First-principles data

RPBE at r²SCAN's lattice predicts that a pair made of Al at a substitutional site and N at a substitutional site (AlC–NC) in C (carbon) (Fd-3m) (Cs-symmetric defect, net charge -1) has an interatomic distance d_N–C from the defect N, averaged over 2 adjacent C atoms of 1.415 Å.